Calculated properties

* In2H2SeS in P-1, 2 + 2 superlattice: r2SCAN+D3(BJ) reciprocal of the direction-averaged inverse hole effective mass 2.187 m₀
* BiCd4Cs4P2Sb in P4mm, m/n superlattice, m = 2, n = 2: revTPSS (remark: doubtful: it includes the strain energy of another functional's geometry) ΔE_f -0.31 eV atom⁻¹
* HfNi2Si2 in I4/mmm: LAK DOS within ~0.4 eV of E_F 0.525 states/eV per atom
* AgPtRh in P2/m, m/n superlattice, m = 1, n = 1: MACE-MPA-0 (machine-learned potential) volume 15.8 Å³ per atom
* AgGaS2 in P3m1: DFT-PBEsol reciprocal of the direction-averaged inverse hole effective mass 0.530 m₀
* ordered AlGaSe1.5S0.5Te in Cm, m/n superlattice, m = 1, n = 1: DFT-PBEsol volume 27.3 Å³ per atom
* Br2ILa in P21/m: SCAN+rVV10 (remark: doubtful) effective mass of electrons 3.35 m₀
* BaBi2EuSr in P2/m, m/n superlattice, m = 1, n = 1: r2SCAN+SOC theoretical energy band gap 0.00 eV
* As2Au3CsK2 in R-3m: DFT (LDA) (remark: doubtful: it includes the strain energy of another functional's geometry) ΔE_f -0.46 eV atom⁻¹
* GaSe, sheet: HSE06+D3 electron affinity 3.51 eV
* ordered Cd0.5Hg0.5Te in P4/mmm, m/n superlattice, m = 1, n = 1: AM05 volume 27.3 Å³ per atom
* MnSeTe, sheet, two layers, parallel, Se over Se: DFT-PBEsol DOS within ~0.2 eV of E_F 0.505 states/eV per atom, near-E_F spin polarization 24.85 %, max. atomic spin moment m_s 3.095 μB